Calculated properties

With HLE17, we obtain for the (100) facet of Mo$_3$CrC$_4$ (No. 44) (slab thickness = 4.3 Å) a computed energy gap of 0.00 eV.
With HSE06 hybrid DFT, we obtain for a film with its surfaces parallel to the (010) planes of Sc$_3$RhGaAl$_2$Sn$_2$ (thickness ≈ 12 Å, indexed as {10-10} in the underlying hexagonal cell, Mg substituted for the outermost Sc) a computed energy gap of 0.00 eV.
Calculations on the (11$\bar{2}$0) facet of NaCuBrI (No. 156) (slab thickness = 8.7 Å) with HISS yield a computed energy gap of 3.90 eV.
Calculations on the (010) surface of Fe3Si4 (C2/m) (3.6 Å film) with HSE06 hybrid DFT yield a computed energy gap of 0.00 eV.
With HSE06 hybrid DFT, we obtain for Cu$_2$O$_3$ (No. 43) a computed energy gap of 1.55 eV.
Calculations on the (010) facet of Pb$_2$Sn$_2$HgS$_5$ (No. 8) (slab thickness = 8.3 Å) with HISS+SOC yield a computed energy gap of 1.91 eV.
With HSE06 hybrid DFT, we obtain for the (100) facet of Pt$_8$Ge (No. 139) (slab thickness = 12.4 Å) a computed energy gap of 0.00 eV.
Calculations on Ba3Pd2Cu2 (C2/m) with HSE06 hybrid DFT yield a computed energy gap of 0.00 eV.